formula, space group, method, remark, result
NaAlSe2, R-3m, GGA-PBEsol, -, direction-averaged hole mass mh (harmonic mean) 0.528 m_0; Hill shear modulus 32.79 GPa; E_VRH 80.88 GPa; elastic stiffness c11 113.2 GPa; elastic stiffness c12 33.32 GPa
monoclinic Ti2HgCl4, #12, r²SCAN, doubtful, direction-averaged hole mass mh (harmonic mean) 1.466 m_0